Formula  Space group  Functional  Remark  Theoretical blueshift of the absorption onset from the bandgap [eV]  Direct optical absorption onset E<sub>onset</sub> at 10 μm⁻¹ [eV]  Direct optical absorption coefficient α at λ = 589 nm [per μm]  Ideal solar conversion efficiency of a 0.5 micron thick PV cell without phonon-assisted absorption [%]
monoclinic C<sub>12</sub>H<sub>6</sub>O<sub>2</sub>S<sub>2</sub>  No. 14  r2SCAN+rVV10 shifted to the HSE06 gap  -  0.05  2.61  0.00  10.3
AgMnVCl6  P-31c  r2SCAN+U shifted to the HSE06 gap  -  0.29  4.06  0.00  12.9
trigonal Ba<sub>3</sub>Po<sub>2</sub>Se  No. 164  r2SCAN+rVV10 shifted to the HSE06 gap  -  0.44  2.78  0.00  9.8
rhombohedral IrMgF<sub>6</sub>  No. 148  r2SCAN shifted to the HSE06 gap  -  0.08  2.21  0.00  6.3
orthorhombic SnZnCaAs<sub>2</sub>  No. 36  r2SCAN shifted to the HSE06 gap  -  0.28  2.05  13  26.9
monoclinic Bi<sub>2</sub>OS<sub>2</sub>  No. 12  r2SCAN+rVV10 shifted to the HSE06 gap  -  0.15  2.84  0.00  16.8
monoclinic NpNa<sub>2</sub>Se<sub>3</sub>  No. 12  r2SCAN+rVV10 shifted to the HSE06 gap  -  0.11  2.88  0.00  15.0
monoclinic NpBa<sub>2</sub>K<sub>3</sub>S<sub>6</sub>  No. 12  r2SCAN+rVV10 shifted to the HSE06 gap  -  0.43  2.63  0.16  16.2
rhombohedral UAc<sub>2</sub>TlS<sub>6</sub>  No. 146  r2SCAN+rVV10 shifted to the HSE06 gap  -  0.15  2.25  6.3  21.3
rhombohedral TbTlTe<sub>2</sub>  No. 166  r2SCAN+rVV10 shifted to the HSE06 gap  4f levels left out  1.47  2.92  0.029  4.4
Cs2Cu2HfTe4  C222  r2SCAN+rVV10 shifted to the HSE06 gap  -  0.52  3.11  0.00  9.4
tetragonal Cd<sub>2</sub>La<sub>2</sub>SbPO<sub>2</sub>  No. 99  r2SCAN shifted to the HSE06 gap  -  0.48  2.49  1.7  22.8
CaIrF6·2H2O  P21/c  r2SCAN shifted to the HSE06 gap  -  0.06  5.86  0.00  6.6
trigonal CsRuP<sub>2</sub>O<sub>8</sub>  No. 147  r2SCAN shifted to the HSE06 gap  -  0.13  2.46  0.00  17.4
orthorhombic Cu<sub>5</sub>PS<sub>4</sub>Cl<sub>2</sub>  No. 38  r2SCAN shifted to the HSE06 gap  -  0.10  3.06  0.00  8.5
triclinic C<sub>19</sub>H<sub>14</sub>Cl<sub>2</sub>N<sub>2</sub>O  No. 2  r2SCAN+rVV10 shifted to the HSE06 gap  -  0.03  2.67  0.00  9.1
LaBS3  P21/m  r2SCAN shifted to the HSE06 gap  -  0.67  3.58  0.00  6.4
orthorhombic ordered TlSe<sub>0.5</sub>S<sub>0.5</sub>  No. 69  r2SCAN+rVV10 shifted to the HSE06 gap  -  0.93  2.08  11  10.1
triclinic C<sub>16</sub>H<sub>14</sub>Cl<sub>3</sub>N<sub>3</sub>O  No. 2  r2SCAN+rVV10 shifted to the HSE06 gap  -  0.02  2.95  0.00  4.7
monoclinic PdCuRbSe<sub>5</sub>  No. 11  r2SCAN shifted to the HSE06 gap  -  0.08  2.05  13  24.6
Li4Mn3FeO8  R-3m  r2SCAN+U shifted to the HSE06 gap  -  0.09  2.14  4.7  18.2
monoclinic ZrMnSe<sub>3</sub>  No. 11  r2SCAN+rVV10 shifted to the HSE06 gap  -  0.10  1.71  27  26.2
orthorhombic ZnTeO<sub>4</sub>  No. 30  r2SCAN shifted to the HSE06 gap  -  0.73  3.95  0.00  5.9
rhombohedral Sn<sub>2</sub>SeCl<sub>2</sub>  No. 166  r2SCAN+rVV10 shifted to the HSE06 gap  -  0.49  2.61  1.3  20.9